Relaxed structures from a DFT study of a Ga vacancy near the interface of SiO2 on the polar faces of GaN

They can include metastable forms and reference structures, such as a clean host or a free molecule. Learned potentials proposed many of the starting structures, and made any amorphous part.

A periodic cell (Ga157H12N150O146Si66, net moment 1 μB), relaxed in HSE06:
531
Lattice="11.0371 11.4701 0 -11.9201 11.4701 0 0.483 -0.349 25.1699" pbc="T T T"
N -9.142 8.878 0.437
N -3.045 7.216 0.482
N 5.604 7.905 0.475
N -3.308 18.673 0.527
N -6.871 11.194 0.619
N -2.095 4.198 0.684
N 0.117 6.521 0.682
N -6.065 8.04 0.678
N -2.496 15.626 0.69
N 5.799 16.315 0.719
N -5.651 16.427 0.743
N 2.812 17.194 0.693
N -0.257 17.933 0.732
N 7.749 10.365 0.822
N 4.608 11.159 0.808
N 0.609 14.86 0.841
N -1.163 21.046 0.831
N -1.145 1.203 0.911
N 1.033 3.521 0.864
N 3.173 5.934 0.858
N -0.753 9.555 0.876
N -3.745 10.37 0.866
N 1.498 11.719 0.884
N -10.012 11.975 0.86
N -1.561 12.619 0.91
N -4.696 13.433 0.897
N 6.758 13.371 0.883
N 3.659 14.105 0.972
N -7.807 14.294 0.979
Ga -3.475 5.44 1.242
Ga -7.379 9.404 1.211
Ga -1.237 7.741 1.258
Ga 7.18 8.53 1.296
Ga -4.277 8.564 1.326
Ga -10.407 10.125 1.326
Ga -3.847 16.909 1.269
Ga 4.58 17.682 1.345
Ga 1.49 18.544 1.261
Ga -1.576 19.206 1.297
Ga -2.483 2.457 1.432
Ga -0.343 4.794 1.36
Ga 5.013 6.347 1.4
Ga -5.136 11.62 1.403
Ga -8.187 12.441 1.364
Ga -2.89 13.885 1.439
Ga 2.346 15.459 1.42
Ga -0.748 16.177 1.351
Ga 0.584 1.754 1.509
Ga 2.768 4.126 1.464
Ga 1.805 7.359 1.462
Ga 1.145 9.787 1.466
Ga -1.989 10.862 1.528
Ga 9.5 10.892 1.491
Ga 6.479 11.595 1.509
Ga 0.18 13.063 1.492
Ga 5.427 14.637 1.526
Ga -6.013 14.721 1.506
Ga 3.125 12.373 1.587
N -3.417 5.507 3.238
N -7.368 9.351 3.211
N -3.826 16.976 3.248
N 1.488 18.538 3.241
N -0.33 4.747 3.32
N -6.474 6.272 3.29
N 5.014 6.292 3.336
N -1.227 7.779 3.262
N 7.214 8.546 3.257
N -4.281 8.552 3.278
N -10.432 10.1 3.282
N -8.225 12.403 3.335
N -0.741 16.196 3.312
N -1.627 19.26 3.263
N 0.594 1.708 3.424
N -2.522 2.452 3.379
N 2.783 4.017 3.391
N 1.884 7.049 3.421
N 1.014 10.082 3.43
N -2.053 10.85 3.446
N 9.435 10.857 3.41
N -5.151 11.618 3.354
N 6.335 11.607 3.399
N 0.172 13.14 3.419
N -2.937 13.912 3.387
N -6.023 14.695 3.423
N 5.433 14.666 3.434
N 2.349 15.459 3.356
N 4.112 9.342 3.459
N 3.233 12.379 3.469
Ga -2.967 7.272 3.939
Ga -6.054 8.069 3.911
Ga -9.107 8.84 3.925
Ga 2.796 17.257 3.934
Ga -0.287 17.997 3.901
Ga -3.393 18.748 3.928
Ga -1.177 1.188 4.022
Ga 1.014 3.511 4.004
Ga -2.094 4.26 3.958
Ga -5.151 5.012 3.969
Ga 3.239 5.809 3.99
Ga 0.116 6.535 3.967
Ga 5.411 8.1 3.957
Ga 2.393 8.841 4.026
Ga -0.734 9.54 4
Ga -3.834 10.331 3.981
Ga 7.662 10.301 3.996
Ga 4.554 11.047 4.043
Ga -6.921 11.112 3.957
Ga -9.991 11.882 3.965
Ga -1.609 12.642 4.036
Ga -4.708 13.401 4.009
Ga 6.765 13.395 4.038
Ga -7.813 14.194 4
Ga 0.58 14.938 3.99
Ga -2.517 15.717 3.959
Ga -5.585 16.503 3.981
Ga -1.15 21.03 3.953
Ga 1.451 11.83 4.066
Ga 3.658 14.18 4.05
N 1.01 3.481 5.936
N -2.098 4.257 5.911
N -5.161 5.015 5.917
N 3.256 5.775 5.938
N 0.12 6.527 5.933
N -2.971 7.286 5.904
N -6.043 8.064 5.885
N -9.112 8.845 5.885
N -3.836 10.336 5.936
N 7.658 10.33 5.942
N -6.921 11.108 5.92
N -10.01 11.871 5.916
N -4.726 13.403 5.947
N 0.572 14.941 5.928
N -2.53 15.722 5.912
N -5.591 16.484 5.931
N 2.804 17.251 5.88
N -0.292 18.003 5.87
N -3.39 18.757 5.896
N -1.152 21.043 5.9
N -1.178 1.178 5.967
N 5.467 8.049 5.955
N 2.351 8.839 6.004
N -0.74 9.562 5.952
N 4.574 11.127 6.006
N 1.459 11.869 6
N -1.617 12.645 5.984
N 6.752 13.404 5.962
N -7.821 14.184 5.952
N 3.654 14.189 5.982
Ga -2.519 2.469 6.544
Ga 1.916 7.043 6.536
Ga 9.435 10.833 6.549
Ga -8.253 12.386 6.547
Ga -2.962 13.932 6.549
Ga 2.323 15.489 6.55
Ga -0.758 16.217 6.521
Ga 1.483 18.525 6.496
Ga -1.63 19.272 6.527
Ga 0.61 1.691 6.564
Ga 2.768 4.011 6.566
Ga -0.324 4.74 6.551
Ga -3.414 5.521 6.592
Ga -6.478 6.288 6.561
Ga 5.011 6.283 6.598
Ga -1.211 7.796 6.57
Ga 7.212 8.549 6.593
Ga -4.282 8.559 6.571
Ga -7.35 9.327 6.563
Ga 4.136 9.318 6.586
Ga -10.443 10.099 6.568
Ga 1.015 10.081 6.618
Ga -2.06 10.833 6.569
Ga -5.152 11.616 6.566
Ga 6.341 11.614 6.595
Ga 3.228 12.382 6.589
Ga 0.158 13.161 6.6
Ga -6.041 14.704 6.559
Ga 5.437 14.707 6.569
Ga -3.846 16.99 6.592
N 1.498 18.53 8.424
N 0.619 1.679 8.522
N 2.73 4.016 8.507
N -0.329 4.719 8.493
N -6.473 6.287 8.524
N 1.937 7.041 8.467
N -1.212 7.802 8.518
N -4.271 8.566 8.537
N -7.337 9.325 8.538
N -10.447 10.104 8.543
N -2.039 10.829 8.52
N 9.452 10.824 8.496
N -5.143 11.62 8.521
N 6.351 11.621 8.546
N -8.266 12.384 8.497
N 3.22 12.39 8.534
N -2.98 13.927 8.483
N 8.497 13.937 8.469
N -6.057 14.707 8.51
N 5.422 14.714 8.511
N 2.299 15.506 8.483
N -0.773 16.207 8.465
N -1.643 19.281 8.483
N -3.435 5.518 8.558
N 5.008 6.274 8.562
N 7.223 8.564 8.556
N 4.148 9.322 8.579
N 1.019 10.1 8.59
N 0.174 13.161 8.563
N -3.869 16.983 8.563
Ga 0.168 6.526 9.02
Ga 9.842 12.655 9.015
Ga -0.271 18.01 8.996
Ga -2.095 4.231 9.139
Ga 2.349 8.798 9.146
Ga -6.922 11.145 9.108
Ga 4.567 11.14 9.126
Ga -1.645 12.647 9.056
Ga -4.743 13.423 9.139
Ga 6.742 13.431 9.134
Ga -7.855 14.208 9.059
Ga 3.623 14.219 9.056
Ga -2.534 15.694 9.14
Ga 1.908 20.279 9.131
Ga 0.989 3.469 9.191
Ga 3.23 5.777 9.192
Ga -2.961 7.293 9.209
Ga -6.005 8.038 9.203
Ga 5.479 8.032 9.215
Ga -0.73 9.55 9.226
Ga -3.801 10.35 9.178
Ga 7.696 10.348 9.174
Ga -9.999 11.877 9.216
Ga 1.489 11.867 9.218
Ga 0.558 14.977 9.151
Ga 5.836 16.472 9.239
Ga 2.792 17.266 9.164
Ga -3.389 18.758 9.201
Ga -1.158 21.025 9.195
Ga -5.64 16.462 9.253
N 0.23 6.524 10.887
N 9.804 12.667 10.892
N -7.919 14.238 10.942
N 3.554 14.253 10.934
N -0.216 18.013 10.865
N -1.643 12.656 10.956
N -2.115 4.216 11.077
N 3.241 5.773 11.115
N -9.091 8.815 11.079
N 2.384 8.81 11.096
N -3.738 10.377 11.12
N 7.757 10.378 11.118
N -6.941 11.165 11.079
N 4.547 11.166 11.106
N -4.778 13.426 11.087
N 6.694 13.441 11.08
N -2.548 15.669 11.085
N 2.802 17.264 11.083
N 0.908 3.439 11.214
N -2.965 7.28 11.186
N -5.988 8.063 11.227
N 5.496 8.06 11.237
N -0.687 9.484 11.233
N 0.492 14.97 11.161
N -3.397 18.742 11.18
N -1.123 20.969 11.228
N -9.982 11.885 11.278
N 1.509 11.893 11.296
N -5.694 16.434 11.272
N 5.782 16.446 11.252
Ga -7.336 9.361 11.459
Ga 4.138 9.354 11.462
Ga 0.078 13.135 11.524
Ga -0.367 4.851 11.617
Ga -0.811 16.341 11.603
Ga 0.448 1.586 11.688
Ga -1.123 7.606 11.67
Ga -1.946 10.885 11.735
Ga 9.55 10.919 11.671
Ga -5.122 11.631 11.708
Ga 6.369 11.64 11.685
Ga -8.163 12.525 11.717
Ga 3.329 12.538 11.725
Ga -2.984 13.877 11.707
Ga 8.49 13.896 11.664
Ga -6.187 14.593 11.716
Ga 5.289 14.61 11.702
Ga -1.565 19.088 11.663
Ga 2.73 4.007 11.786
Ga -3.452 5.462 11.772
Ga 1.906 7.01 11.791
Ga 2.305 15.507 11.772
Ga -3.889 16.923 11.776
Ga 1.464 18.488 11.769
Ga -4.204 8.633 11.894
Ga 7.28 8.626 11.875
Ga -10.38 10.041 11.895
Ga 1.082 10.035 11.901
Ga 4.917 6.284 11.981
Ga 4.477 17.757 11.96
O -0.853 6.043 13.074
O -1.288 17.516 13.069
O 10.509 11.793 13.181
O -7.028 13.506 13.189
O 4.421 13.544 13.175
H 2.744 3.928 13.314
H 1.701 6.922 13.305
O -1.188 11.52 13.316
H 2.281 15.434 13.301
H 1.246 18.392 13.28
O -5.394 11.202 13.415
O 6.208 11.314 13.423
O -3.054 13.384 13.445
O 8.501 13.46 13.423
O -3.3 5.31 13.562
O 1.424 9.687 13.632
O -3.733 16.772 13.566
O 0.977 21.182 13.639
O -4.08 8.935 13.693
O 7.418 8.949 13.666
O 4.75 6.452 13.808
O 4.29 17.827 13.787
Si 9.377 12.394 14.243
Si -2.31 17.023 14.249
Si -1.885 5.583 14.253
Si -2.224 12.301 14.309
Si -4.522 10.313 14.429
Si 7.073 10.361 14.378
O 8.488 11.125 14.742
O 3.525 10.592 14.841
Si -6.987 13.858 14.794
Si 4.489 13.912 14.773
Si -9.156 9.467 14.929
Si 2.324 9.48 14.928
O -3.215 11.165 14.924
O -5.911 15.084 14.907
O 5.597 15.108 14.857
O -1.778 15.673 14.933
O 2.681 19.534 14.931
O -1.361 4.252 14.98
O -8.043 10.653 14.975
O 3.062 8.048 15.055
Si 3.434 18.117 15.125
Si 3.891 6.665 15.159
O 2.816 5.439 15.319
O -1.889 6.823 15.294
O -8.455 14.32 15.284
O 3.047 14.385 15.321
O -2.312 18.231 15.325
O 2.318 16.934 15.354
O -0.91 1.672 15.462
O -1.392 13.099 15.456
O 4.965 12.658 15.649
O 0.953 3.491 15.682
O -5.537 10.133 15.694
O 6.075 10.233 15.666
O -6.523 12.628 15.72
O 0.512 14.907 15.7
Si -0.611 3.195 15.934
Si 2.478 3.973 15.9
Si 4.702 11.074 15.851
Si -1.062 14.614 15.919
Si 2.01 15.46 15.949
O -4.142 5.817 16.033
Si -6.835 11.054 15.979
O -4.595 17.262 16.055
O 1.424 9.697 16.242
Si -5.189 15.741 16.2
Si 6.311 15.763 16.157
O 1.019 21.013 16.274
Si -3.004 6.925 16.445
O -6.742 6.742 16.537
Si -3.447 18.357 16.454
O 4.754 6.734 16.577
O 8.116 8.462 16.642
O -3.38 8.488 16.669
O -1.149 9.962 16.744
O -4.058 14.725 16.723
O 7.432 14.739 16.698
O -1.489 21.255 16.813
O 4.136 10.86 17.343
O -6.327 15.867 17.349
O 5.151 15.872 17.288
Si 0.313 9.618 17.379
Si 8.958 9.592 17.45
Si -2.587 9.678 17.447
O -1.158 3.324 17.472
O 2.657 4.021 17.483
O -7.316 10.834 17.508
O -1.608 14.782 17.456
O 2.145 15.519 17.54
Si -0.021 20.995 17.468
O 8.08 10.935 17.636
O -3.57 10.936 17.693
Si 4.788 17.358 17.843
Si 5.22 5.882 17.899
O -2.414 6.439 17.87
O -2.872 17.917 17.899
Si -2.688 3.172 18.037
O 0.265 8.113 18.02
Si -3.126 14.632 18.052
O 0.06 19.558 18.229
O -10.685 10.721 18.509
O 0.716 10.749 18.486
O -4.926 6.386 18.676
O 6.547 6.36 18.764
O -3.364 13.249 18.832
O 8.108 13.246 18.804
Si 2.638 4.843 18.85
O 3.978 5.764 18.931
Si 4.371 11.328 18.86
Si 7.51 11.755 18.921
Si 2.287 16.273 18.943
O 3.597 17.226 18.919
O 1.319 5.778 18.964
O 9.305 9.148 18.976
O -2.137 9.256 18.954
Si -7.138 11.376 19.02
O 5.918 11.743 19.008
Si -4.018 11.786 19.007
O -3.16 4.322 19.087
Si -3.398 5.929 19.053
O -3.583 15.786 19.105
Si -3.821 17.389 19.101
O -5.606 11.845 19.184
O 3.504 12.644 19.219
O -8.052 12.703 19.227
O 1.012 17.231 19.227
Si 0.789 7.27 19.302
Si 0.558 18.748 19.54
O 2.097 8.088 19.77
O 3.955 10.029 19.756
O 2.671 3.672 19.948
Si -10.854 11.281 20.021
Si 0.635 11.316 20.004
O 2.455 15.082 20.01
O -7.539 10.172 20.056
O 1.492 1.357 20.201
O 1.148 12.833 20.223
Si -8.984 13.58 20.229
O 1.831 19.535 20.152
Si -2.127 10.11 20.333
Si 9.327 10.06 20.314
O -3.437 11.048 20.335
O 8.011 11 20.284
Si 2.638 13.507 20.291
O -2.962 6.591 20.448
O 10.562 11.082 20.441
O -0.362 7.13 20.454
O -0.88 11.124 20.506
O -3.297 18.014 20.498
Si 2.748 9.321 20.553
O -0.678 18.655 20.595
Si -8.689 9.395 20.909
O 1.611 10.407 20.918
O -9.939 10.417 21.029
Si -1.767 7.349 21.235
Si -2.123 18.824 21.27
O -2.064 8.93 21.419
O -2.536 20.389 21.441
O -8.219 13.634 21.639
O 3.437 13.467 21.698
O 3.204 8.708 21.973
O 4.964 11.393 22.022
O -8.27 8.951 22.417
O -6.334 11.941 22.473
Si 4.436 12.747 22.741
O -1.868 6.766 22.775
Si -7.225 13.216 22.812
O -2.039 18.29 22.824
O 5.749 8.342 22.881
Ga 5.795 10.107 22.882
O 0.948 7.533 23.103
Si 2.291 8.384 23.267
O -0.432 4.552 23.504
O -5.855 9.067 23.471
O 5.599 13.606 23.47
O -6.419 14.47 23.464
O 4.497 15.924 23.479
O 1.919 16.524 23.537
O 0.717 19.136 23.544
O -1.73 2.201 23.637
O -3.142 4.369 23.609
O 2.397 5.068 23.628
O -4.532 6.616 23.617
O 7.203 10.921 23.639
O -1.807 13.635 23.575
O -3.508 15.526 23.558
O -0.844 16.098 23.565
O -4.549 17.802 23.558
O 1.117 1.182 23.731
O 5.078 5.832 23.712
O 0.86 12.268 23.708
O 8.319 8.571 23.846
O -3.228 8.665 23.819
O -1.53 10.566 23.841
O 9.855 10.676 23.81
Ga -5.848 10.833 23.803
O -4.076 11.269 23.847
O 3.849 18.394 23.781
Si 1.885 20.19 23.783
Ga 0.725 5.878 23.891
Si -2.977 7.084 23.911
O -9.776 10.23 23.885
O 3.442 12.164 23.936
Ga 6.148 15.381 23.922
Ga 0.363 17.377 23.935
Si -1.706 3.752 24.034
Si 6.021 7.223 23.978
O 1.999 9.825 23.953
O -8.231 12.571 23.967
Si -2.03 15.139 24.033
Ga -5.24 15.803 23.981
Si -3.133 18.516 23.98
Ga -0.616 0.896 24.116
Si -5.749 7.625 24.076
Ga -0.897 12.227 24.117
Si 3.37 16.856 24.063
Si 8.434 10.116 24.236
Si 3.545 5.896 24.325
O 3.272 7.513 24.252
Si -3.011 10.176 24.276
Si 2.055 11.41 24.291
Si -9.596 11.78 24.279
H 1.541 3.125 25.014
H -0.277 9.335 25.033
N 4.854 10.198 25.019
H -4.186 13.04 25.045
H 7.186 12.976 25.031
H 1.108 14.478 24.989
H -0.72 20.789 24.984
H 4.191 13.68 25.127
H -7.26 14.011 25.135
